## Y5B (Cmcm)
DFT-r2SCAN results
volume: 28 Å³/atom

## monoclinic PtZn₃O₅ (C2/m, monoclinic)
DFT-r2SCAN results
volume: 11 Å³/atom